Computed values

r²SCAN+rVV10 run on α-cristobalite SiO2(101) slab bearing 4.9 single silanols (≡Si-OH) per square nanometer of surface, band of the N-C stretch of CH3 bonded to N (one mode per cell) at the reacting site after the step O-HfCl3* + MeNH2 → O-HfCl2(NHMe)* + HCl (earlier: HfCl4 binds at O-H and loses Cl as HCl), cell covering 1.6 square nanometres (remark: not checked against measurements; the product may have lower forms) finished: infrared intensity per cell for polarization perpendicular to the surface = 82 km/mol